DFT results

compound & symmetry & system & method & remark & result \\
\hline
Li$_{2}$PdAl & No. 216 & crystal structure from r2SCAN & LAK + Boltzmann transport with a constant relaxation time & the same calculation in r2SCAN missed its lab check on Hall coefficients for a constant mean free path; the mean Hall coefficient's sign depends on the scattering that is assumed & low-field ordinary Hall constant at 295 K (positive if hole-like) 0.416 ×10⁻¹⁰ m³/C \\
CaAgBi & P63/mmc & r2SCAN structure & r²SCAN + Boltzmann transport with a constant relaxation time & this method missed its lab check on Hall coefficients for a constant mean free path; without dispersion, so weakly bound layers or chains may lie too far apart; its Fermi surface is small, so slight doping could change this greatly; the mean Hall coefficient's sign depends on the scattering that is assumed; so anisotropic that a polycrystal's value can lie far from the mean & ordinary low-field Hall coefficient R$_{H}$ for B ∥ a at 295 K (negative for electrons) 421 ×10⁻¹⁰ m³/C; low-field ordinary Hall coefficient R$_{H}$ at 295 K for B ∥ c 341 ×10⁻¹⁰ m³/C; 295 K ordinary Hall coeff. (low field, avg. over directions, − for electrons, + for holes) 394 ×10⁻¹⁰ m³/C \\